We ran ωB97M-V//r2SCAN+rVV10 on the reaction O-H* + Ru(acac)2(CO)2 → O-Ru(acac)(CO)2* + Hacac (Ru(acac)2(CO)2 = bis(acetylacetonato)dicarbonylruthenium) at a full inhibitor layer of bis(dimethylamino)dimethylsilane (bound by SiMe2(NMe2)2 + H* → SiC4H12N* + C2H7N; 0.7 per nm²) on methyl-terminated amorphous SiO$_{2}$ with residual OH (2.8 Si-CH$_{3}$ and 1.4 OH per nm²), a model of SiOCH (slab cell with a surface area of 1.45 nm²) (remark: not checked against measurements; from a constrained structure, not a true saddle; one patch of a glass that a learned potential made; the slab may have a lower form) and found that its transition-state energy relative to the separated reactants is 0.43 eV, its activation barrier from the adsorbed state is 1.32 eV and its transition-state destabilization by the inhibitor (positive if raised), inhibited minus uninhibited surface at their respective best sites is 0.23 eV. When the reaction N-H* + Hf(NMe2)4 → N-Hf(NMe2)3* + HNMe2 (Hf(NMe2)4 = tetrakis(dimethylamido)hafnium) at a full inhibitor layer of bis(dimethylamino)dimethylsilane (bound by SiMe2(NMe2)2 + H* → SiC4H12N* + C2H7N; 2.0 per nm²), less one molecule per cell, on β-Si$_{3}$N$_{4}$(0001) with 6.0 OH/nm² and 6.0 NH/nm² (slab cell with a surface area of 1.50 nm²) is calculated with rev-vdW-DF2//r2SCAN+rVV10 (remark: not checked against measurements; an unconfirmed saddle; other bonds change too; the slab has a lower form), the transition-state energy relative to the separated reactants is 0.95 eV, the activation barrier from the adsorbed state is 1.96 eV and the transition-state destabilization by the inhibitor (positive if raised), inhibited minus uninhibited surface at their respective best sites is 1.10 eV. When the reaction CCTBA → Co2(CO)6* + C6H10* (CCTBA = dicobalt hexacarbonyl tert-butylacetylene) on Ru (0001), bare (slab cell with a surface area of 1.01 nm²) is calculated with optB88-vdW//r2SCAN+rVV10 (remark: r2SCAN+rVV10 missed its lab check on barriers; a higher saddle may lie on the way; crowded by its periodic images; the saddle covers only part of the step; the saddle may be that of another motion), the transition-state energy relative to the separated reactants is -5.27 eV.